aqueous [Ti(H3SiO4)(OH)(H2O)4]²⁺, octahedral, singlet, ligand bound by 1 O, protonated at O ×3; ligand, in any protonation state: silicate by B3LYP-D4/C-PCM with 12 explicit outer waters => ⟨r(Ti–O_lig)⟩ 1.822 Å, mean bond length ⟨Ti–OH⟩ 1.754 Å, mean bond length ⟨Ti–Ow⟩ 2.091 Å, number of solute–H···OH₂ hydrogen bonds to the outer waters 10, number of HOH···solute hydrogen bonds from the outer waters 2